[DFT (r2SCAN)] PtAl2 [Fm-3m], Bi on Pt's site, rich limits set by the pure elements or spontaneous vacancies, ignoring other compounds (remark: not checked against measurements): heat of solution of bulk bismuth at the Pt-rich limit = 3.33 eV, heat of solution of bulk bismuth at the Al-rich limit = 0.44 eV
[r2SCAN+rVV10] fluorinated (1̄11)-oriented slab of monoclinic ZrO₂ with 18.0 × 10¹⁴ fluorine atoms per cm², ligand transfer F* + SiHCl(CH3)2 → H* + SiFCl(CH3)2, which hands H to a top Zr atom (originally bonded to 5 F and 3 O), lateral cell area of 1.33 nm² (remark: the starting site has a lower form; the surface is metastable, as it has a lower form): r(H-Zr) at the TS, bond formed = 1.88 Å, r(Si-F) at the TS, bond formed = 1.75 Å, r(Si-H) at the TS, bond broken = 1.87 Å, r(F-Zr) at the TS, bond broken = 2.18 Å, lower bound for the TS imaginary mode (magnitude) = 57 cm^-1
[HISS] F_O defect in amorphous InGaZnO₄ with a low mass density of 4.75 g cm⁻³, on the O site with neighbors Ga (1.84 Å), Ga (2.02 Å), In (2.25 Å) and Zn (2.35 Å) in the pristine host (remark: a learned potential made the glass; not checked against measurements; one site in one model): Fermi level, counted upwards from the conduction band minimum, at which the ion takes two electrons and parts into a neutral O vacancy and a distant ion (charge +1) = 0.30 eV
[PBEsol (partly with r2SCAN force constants) + T-matrix and Boltzmann transport] rutile germanium(IV) oxide, B at an interstitial site, +3 charge state, excluding phonon scattering by free carriers, isotropic average (remark: the same calculation in r2SCAN missed its lab check on dopants that give free carriers; the defect's scattering is probably a little low): lattice contribution to the thermal conductivity at 300 K with 1 × 10¹⁷ defects per cm³ = 44.9 W/m·K, phonon thermal conductivity at 300 K and a defect density of 1 × 10¹⁸ cm⁻³ = 44.7 W/m·K, κ_L at 300 K with 1 × 10¹⁹ defects/cm³ = 43.0 W/m·K, κ_L at 300 K with 1 × 10²⁰ defects/cm³ = 32.6 W/m·K, lattice thermal conductivity κ_L (300 K, 1e21 defects/cm³) = 14.9 W/m·K
[B3LYP-D4/C-PCM with no outer waters] aqueous [Sn(C2O4)2]²⁻, distorted seesaw, singlet, ligand bound by 4 carboxyl O; ligand, in any protonation state: oxalate: bond distance from tin to the nearest carboxyl oxygen of the ligand = 2.219 Å, maximum bond length d(Sn–O) to the ligand's carboxyl oxygen = 2.339 Å
[r2SCAN+rVV10] polar o-HfO₂ (Pca21) with 12.5% Y on the cation sublattice in adjacent-site clusters and 3.12% compensating vacancies on the O sublattice, zero stress, Hf₂₈Y₄O₆₂ supercell, lowest-energy unconstrained polarization switching path found for 32 formula units: V‡ per cation site = 33.72 Å³, computed bandgap energy (at the transition state) = 4.58 eV
[ωB97X-D3(BJ)] gas-phase reaction WCl₆ + PH₃ → W(PH₂)Cl₅ + HCl: W-P bond length in the first product (bond formed by the reaction) = 2.40 Å, Mayer bond order of the first product's new tungsten–phosphorus bond = 1.28, charge on W in the first product from Hirshfeld population analysis = 0.47 e, H-Cl distance (new bond, second product) = 1.28 Å, H–Cl Mayer bond order in the second product (new bond) = 0.99
[DLPNO-CCSD(T)/CBS//B3LYP-D4 plus ωB97M-V/SMD solvation] H₂O₂ oxidation of the Si–H bond of the Si model cluster SiH(SiH₃)F–H in water, 3 more waters included explicitly, 1 mol dm⁻³ etchant, oxidation proceeds stepwise (remark: this method missed its lab check): free energy of the pre-reaction complex with respect to the isolated reactants at 25 °C = 29.9 kJ mol⁻¹, ΔG_IM relative to the sum of the isolated reactants (adduct intermediate, T = 25 °C) = 59.8 kJ mol⁻¹, ΔG‡ of TS2 for H transfer with O–H formation, Si–H cleavage and O–O cleavage at 25 °C, measured from the separated reactants = 110.6 kJ mol⁻¹, relative Gibbs energy of the post-reaction complex (25 °C, separated reactants as zero) = -428.6 kJ mol⁻¹
[LAK on r2SCAN geometries] indium zinc oxide (amorphous, 1 In per 2 Zn), O atom (bonded to 1 In and 3 Zn; 2.78 Å from the defect) at an O vacancy holding two H (charge +2; as one H on metal and a hydroxyl; the missing O was bonded to 2 In and 2 Zn; nearest metals In at 2.1 Å, Zn at 2.1 Å, Zn at 2.4 Å, In at 2.8 Å and Zn at 3.0 Å) (remark: such values missed their lab check; a learned potential made the glass): NQCC C_Q for ¹⁷O = -1.33 MHz
[r2SCAN on HSE06 geometries] hexagonal La2O3 [P-3m1], Al on La's site next to a vacancy of O, charge -2, spin 1, on the O site with 4 La at a mean 2.39 Å, about C1 symmetry, nucleus: La with 7 O at 2.32 to 2.73 Å, 6.76 Å from the atom with the most spin (remark: hardly checked against measurements for such a metal; the ground state is unsure; probably depends on the cell's size; the orbital term is left out, and may be large; the isotropic part lacks core polarization): isotropic hyperfine constant a_iso of ¹³⁹La = 15.3 MHz, anisotropic ¹³⁹La hyperfine coupling constant b (A∥ = a + 2b) = -0.32 MHz
[binary-encounter-Bethe (BEB) theory on G0W0 levels//ωB97X-D3(BJ)] gaseous YBr, name: yttrium monobromide (remark: not checked against measurements): ⟨σ_ion v⟩ for Maxwellian electrons at kT_e = 2 eV = 2.6e-15 m³/s, ⟨σ_ion v⟩ for Maxwellian electrons at kT_e = 3 eV = 1.1e-14 m³/s, ⟨σ_ion v⟩ for Maxwellian electrons at kT_e = 5 eV = 4e-14 m³/s, ⟨σ_ion v⟩ for Maxwellian electrons at kT_e = 10 eV = 1.3e-13 m³/s
[ωB97X-D3(BJ)] gas-phase abstraction Pt(MeCp)(CH3)3 + O → Pt(MeCp)(CH2)(CH3)2 + OH: C–H interatomic distance for the bond that reacts in the first reactant = 1.10 Å, MBO of the reacting C–H bond in reactant 1 = 0.96, q(Pt) (Hirshfeld, reactant 1) = 0.49 e, Hirshfeld charge of the reaction-site C atom in the first reactant = -0.22 e